{"formula": "GeBiSbTe4", "case": "two-dimensional crystal, uniaxial ΔL/L_0 = +1% along the in-plane direction orthogonal to a shortest lattice vector", "xc": "DFT (PBEsol)", "remark": "doubtful", "CBM depth below vacuum [eV]": 5.03}
{"formula": "GaScO3", "sg": "Cm", "case": "shear strain of +3.6% between the [001] and [010] directions", "xc": "DFT (PBEsol)", "remark": "doubtful", "hole effective mass m_h* harmonically averaged over directions [mₑ]": 2.078}